| formula | system | method | remark | quadrupole coupling C_Q of ²H [MHz] | field-gradient asymmetry η |
|---|---|---|---|---|---|
| amorphous-phase InGaZnO4 | H atom (neighbours Ga at 1.60 Å (which has 3 O), Zn at 2.01 Å (4 O); nearest O at 2.53 and 2.63 Å) at interstitial H (charge -1; as H on metal; nearest metals Ga at 1.6 Å, Zn at 2.0 Å, Ga at 2.8 Å, In at 3.0 Å and Ga at 3.3 Å) | LAK on r²SCAN geometries | such values missed their lab check, which had only other elements; a learned potential made the glass; usually not the lowest form at this charge; includes a lasting rearrangement of the glass | 0.072 | 0.14 |